Calculated properties

amorphous SiO2 surface with an OH density of 4.1 nm⁻², reaction O-H* + Ru(EtCp)2 → O-Ru(EtCp)* + EtCpH (Ru(EtCp)2 = bis(ethylcyclopentadienyl)ruthenium) at a full inhibitor layer of butanoic acid (bound by nPrCOOH + OH* → C4H7O2* + H2O; 3.4 per nm²), less one molecule per cell,, 1.45 nm² surface unit cell, gas-phase pressure of 10 Pa / transition-state theory on optB88-vdW//r²SCAN+rVV10 (remark: not checked against measurements; an unconfirmed saddle; one patch of a glass that a learned potential made; the separated products may be too high; the slab has a lower form; with estimated vibrations) / log₁₀ of the net reaction rate per surface site (s⁻¹) at 150 °C, side reactions ignored: -14.2 / log₁₀ of the net reaction rate per surface site (s⁻¹) at 250 °C, side reactions ignored: -11.4 / log₁₀ of the net reaction rate per surface site (s⁻¹) at 350 °C, side reactions ignored: -9.8
amorphous HfO2 with 6.7 OH per nm², reaction Ru(tmm)(CO)3 → Ru(tmm)(CO)2* + CO (Ru(tmm)(CO)3 = tricarbonyl(trimethylenemethane)ruthenium) at a full inhibitor layer of 3-hexyne (bound by hexyne + H* → C6H11*; 2.5 per nm²), 1.19 nm² cell, gas at 10 Pa / transition-state theory on HSE06-D3(BJ)//r²SCAN+rVV10 (remark: not checked against measurements; a higher saddle may lie on the way; from a constrained structure, not a true saddle; one patch of a glass that a learned potential made; the separated products may be too high; with estimated vibrations) / log₁₀ of the net reaction rate per surface site (s⁻¹) at 150 °C, side reactions ignored: -38.3 / log₁₀ of the net reaction rate per surface site (s⁻¹) at 250 °C, side reactions ignored: -31.1 / log₁₀ of the net reaction rate per surface site (s⁻¹) at 350 °C, side reactions ignored: -26.1